Calculated properties

Calculations on one impact of a neutral 6.8 eV Xe atom on uncovered Pt(111) substrate (incident axis tilted 45° from the surface normal, two top-layer Pt atoms 0.97 and 1.34 Å off axis, slab T = 0 K) with r²SCAN molecular dynamics (remark: one trajectory, not a mean) yield a total kinetic energy of the atoms remaining at the end of the 393 fs trajectory of 1.36 eV, a potential-energy increase ΔEp in the final frame, at 393 fs of 0.92 eV and a cumulative energy removed by heat-bath damping at the end of the run (t = 393 fs) of 0.65 eV.